Calculated properties

Formula  System  Functional  Remark  Result
low-density amorphous InGaZnO4 (5.24 g/cm³)  O atom (bonded to 1 In and 2 Ga at 1.86 to 2.12 Å), melt-quench model no. 5, without defects  LAK on r2SCAN geometries  such values missed their lab check; a learned potential made the glass  ¹⁷O C_Q 4.95 MHz
amorphous multicomponent oxide with In, Ga and Zn cations in a mole ratio of 1:3:6  O atom (bonded to 1 In, 1 Ga and 1 Zn; 2.92 Å from the defect) at an O vacancy (charge 0; the missing O was bonded to 2 Ga and 2 Zn; nearest metals Ga at 1.4 Å, Ga at 1.6 Å, Zn at 2.1 Å, Zn at 2.5 Å and Zn at 3.3 Å)  HSE06 on r2SCAN geometries  such values missed their lab check; a learned potential made the glass  ¹⁷O C_Q -5.22 MHz
amorphous multicomponent oxide with In, Ga and Zn cations in a mole ratio of 1:3:2  O atom (bonded to 1 In and 2 Ga; 3.98 Å from the defect) at an O vacancy holding one H (charge +1; as H on metal; the missing O was bonded to 1 Ga and 3 Zn; nearest metals Ga at 1.7 Å, Zn at 2.1 Å, Zn at 2.1 Å, Zn at 2.3 Å and Ga at 3.0 Å)  DFT-r2SCAN  such values missed their lab check; a learned potential made the glass  ¹⁷O C_Q 4.80 MHz; η (EFG) 0.67
amorphous In-Ga-Zn oxide (In:Ga:Zn = 1:1:2)  O atom (bonded to 1 Ga and 2 Zn; 3.21 Å from the defect) at an O vacancy (charge 0; the missing O was bonded to 2 In and 2 Zn; nearest metals Zn at 1.7 Å, In at 1.7 Å, In at 2.3 Å, Zn at 3.0 Å and Ga at 3.5 Å)  DFT-r2SCAN  such values missed their lab check; a learned potential made the glass; the structure isn't a minimum in HSE06  ¹⁷O C_Q 4.89 MHz; η (EFG) 0.45
amorphous oxide of Ga and Zn in the atomic ratio 1:1  O atom (bonded to 3 Ga; 3.50 Å from the defect) at interstitial H (charge -1; as a hydroxyl; nearest metals Zn at 2.5 Å, Ga at 2.6 Å, Zn at 2.6 Å, Zn at 2.6 Å and Zn at 2.6 Å)  HSE06 on r2SCAN geometries  such values missed their lab check; a learned potential made the glass; it may ionize in a larger cell; metals trap two of the electrons, and in HSE06 such forms are almost never as stable as charge +1; includes a lasting rearrangement of the glass  ¹⁷O C_Q 5.99 MHz
amorphous multicomponent oxide with In, Ga and Zn cations in a mole ratio of 3:1:1  O atom (bonded to 1 In and 3 Zn; to 2 In and 2 Zn without the defect; 3.89 Å from the defect) at interstitial H (charge +1; as a hydroxyl; nearest metals Zn at 2.4 Å, Zn at 2.4 Å, In at 2.6 Å, Zn at 2.8 Å and Zn at 2.9 Å)  LAK on r2SCAN geometries  such values missed their lab check; a learned potential made the glass  ¹⁷O C_Q 4.17 MHz
amorphous In-Ga-Zn oxide (In:Ga:Zn = 1:2:1)  O atom (bonded to 2 In and 2 Ga at 1.93 to 2.33 Å), defect-free, quenched sample 3  r2SCAN with semicore states  such values missed their lab check; a learned potential made the glass; the sign means little, as η is near 1  ¹⁷O C_Q 1.99 MHz
amorphous oxide of In and Zn in the atomic ratio 1:1  O atom (bonded to 4 Zn; 2.84 Å from the defect) at an O vacancy holding one H (charge +1; as H on metal; the missing O was bonded to 1 In and 3 Zn; nearest metals Zn at 1.9 Å, Zn at 2.0 Å, Zn at 2.1 Å, Zn at 2.7 Å and In at 3.0 Å)  LAK on r2SCAN geometries  such values missed their lab check; a learned potential made the glass; includes a lasting rearrangement of the glass  ¹⁷O C_Q -1.97 MHz